First-principles data

Within SevenNet-l3i5 (machine-learned potential), the (1 0 0) face of tetragonal Sc2BiO (scandium bismuth oxide) (space group #129) (10.5 Å thick film) is found to have a surface energy of 0.75 J/m2.
Within mBEEF, the (1 1 0) face of cubic intermetallic ScRu2Bi (space group #225) (6.8 Å thick film) (remark: doubtful: it includes the strain energy of another functional's geometry) is found to have a surface energy of 1.64 J/m2.
Within SevenNet-0 (machine-learned potential), the (110) surface of MgRuIn2 (space group Cmcm) (9.7 Å film) is found to have a surface energy of 0.84 J/m2.
Within r2SCAN, the (1 1 0) face of tetragonal intermetallic Ir4Rh5Ni (space group #123) (3.8 Å thick film) is found to have a surface energy of 2.80 J/m2.